Calculated properties

Formula & Symmetry & Method & Result \\
\hline
LiPdBe & #99 & r²SCAN & E_f -0.33 eV atom⁻¹ \\
IrSbTe & P213 & r²SCAN & net magnetization 0.00 μB/atom \\
BaIn4Te3 & I4/mcm & r2SCAN+rVV10 & net magnetization 0.00 μB/atom \\
Ra2BaTeO6 & #12 & r²SCAN & net magnetization 0.00 μB/atom \\
Mn2Sb2Te5 & #194 & r²SCAN & maximum spin polarization of the current over all directions 0.0 %; max. AM spin splitting 0.00 eV; avg. altermagnetic splitting ΔE_avg 0.000 eV; E(lowest non-altermagnetic order) − E(lowest altermagnetic order) -0.7 meV per magnetic atom \\
BaVCl3 & P21/m & r2SCAN+U+rVV10 & largest local moment 2.64 Bohr magnetons; μ_0M 0.00 T; E(lowest non-FM order) − E(FM) -210 meV per magnetic atom \\
AgHg2GaO4 & #10 & r²SCAN & calculated electronic band gap 0.18 eV \\
Li2Ni7Si3 & #139 & r²SCAN & E_f -0.45 eV atom⁻¹ \\